TlBiCl6 [P312]
functional: HSE06+D3
remark: without LO-TO splitting
top optical phonon: 255 cm-1